Computed values

Q: What does RPA give for α-germanium(II) sulfide (on the r2SCAN+rVV10 structure)?
A: The atomization energy per atom is 3.55 eV atom⁻¹.
In experiments on it, the cohesive energy is 715 kJ/mol, or 3.71 eV per atom (heats of formation).

Q: What does RPA give for TaPt$_3$ (#11) (on the r2SCAN structure)?
A: The atomization energy per atom is 6.96 eV atom⁻¹.

Q: What does r2SCAN give for orthorhombic barium dihydride?
A: The atomization energy per atom is 2.87 eV atom⁻¹.

Task: estimate the r2SCAN result for β-Ga2O3 (C2/m).
Answer: atomization energy per atom 4.93 eV atom⁻¹
In experiments on Ga2O3 (C2/m), the cohesive energy is 4.94 eV per atom (heats of formation).

Task: estimate the AFQMC result for rocksalt barium monosulfide (on the r2SCAN+rVV10 structure).
Answer: atomization energy per atom 4.90 eV atom⁻¹
When it is measured, the cohesive energy is 918 kJ/mol (heats of formation).

Q: What does r2SCAN give for C15 ScNi$_2$?
A: The atomization energy per atom is 4.92 eV atom⁻¹.

Q: What does diffusion Monte Carlo give for SrO$_2$ (strontium dioxide) (#139) (on the r2SCAN structure)?
A: The atomization energy per atom is 4.45 eV atom⁻¹.

Q: What does RPA give for cubic barium difluoride (#225) (on the r2SCAN structure)?
A: The atomization energy per atom is 5.21 eV atom⁻¹.
In the lab, BaF2 (Fm-3m) shows a cohesive energy of 5.31 eV per atom (heats of formation).